First-principles data

- Al4PAsSb2 in R3m, #160: optB88-vdW m_e* 0.15 m_e
- CdMg3STe3 in R3m, #160, on the lattice of Mg3ZnSTe3: B3LYP calculated minimum direct band gap 2.917 eV